ordered Cd$_{0.2}$Zn$_{0.8}$S (I$\bar{4}$m2, #119), +3% biaxial strain parallel to (110) / Stillinger-Weber (force field) / energy relative to the unstrained cell 10.19 meV/atom / mean in-plane stress, positive in tension 2.678 GPa